With rev-vdW-DF2, we obtain for a Ge_Pt (q = 0) center (next to 12 Pt) in platinum germanide (Pt₇Ge) (space group Fm3̄m, no. 225) (cell size N_atoms = 32) a DOS near E_F (about ±0.4 eV) of 0.904 states/eV per atom.